Simulation summary

Formula & Functional & Remark & Electron barrier [eV] \\
\hline
4H-SiC covered by amorphous Tm₀.₉Mg₀.₁O₁.₄₅ & r²SCAN with hybrid band edges & a learned potential made the glass; this method failed a lab check: barrier for electrons; 4f levels left out & 0.041 \\